compound; space group; functional; result
Sc₆N₃S₂O; C2/m; DFT (PBEsol); formation enthalpy -2.17 eV per atom
Ca₂AlBiO₆; I4/m; TASK; CBM effective mass 0.49 m₀
Li₂BaGeSe₂S₂; Fmm2; GW (G0W0@PBEsol); theoretical bandgap 3.15 eV
Si6CSn2Ge3; C2; hybrid DFT (HSE06); CBM effective mass 0.16 m₀